a-SiO2 in the dried state (surface concentration of free OH: 1.4/nm²) with Si sites that are strained and exposed, reaction O-H* + B2H6 → O-B2H5* + H2, 1.45 nm² of surface per supercell
functional: r²SCAN+rVV10
remark: this method missed its lab check on barriers; one patch of a glass that a learned potential made; other bonds change too; the slab has a lower form
ETS − EIS, with the adsorbed state as initial state (IS): 1.08 eV
transition-state energy relative to the separated reactants: 0.69 eV

2×1-reconstructed Si(001) with all other surface sites terminated by H, reaction Ga(C2H5)2* → GaH(C2H5)* + C2H4(g) (β-hydride elimination; the group's β H atom goes to the Ga atom that bore the alkyl) at the two atoms of one dimer (Si-Ga(C2H5)2 and Si-H), simulation box cross-sectional area: 2.36 nm2
functional: RPBE//r²SCAN+rVV10
remark: not checked against measurements; the products lie above the transition state; the saddle covers only part of the step
activation barrier (from the start of the path): 1.39 eV
overall activation energy (maximum energy increase from any state to any later state, including desorption): 1.39 eV